Simulation summary

With r²SCAN+rVV10, we obtain for one Ne atom in amorphous ZnSnO3 (remark: not checked against measurements; a learned potential made the glass; in some cells the energy may include a settling of the glass, or a lower site may be missing, or the gas only turns or shifts at the saddle) a median of ETS − E_min for diffusion over 3 cells (TS: highest point of the easiest path through the glass, min: lowest-energy site) of 1.57 eV and a ZPVE-corrected diffusion energy barrier (top of the easiest percolation path through the glass, lowest-energy site taken as zero, median over 3 cells) of 1.58 eV.